Computed values

[DFT-r2SCAN] interstitial H in amorphous InGaZnO4, charge -1, as a hydroxyl whose O is bonded to Ga at 1.86 Å, In at 2.14 Å, with the next O 1.93 Å from H (remark: a learned potential made the glass; this method's wavenumbers just missed their lab check): harmonic O–H stretch wavenumber = 3415 cm^-1, d(O–H) = 0.982 Å, Bader net charge on hydrogen = 0.63 e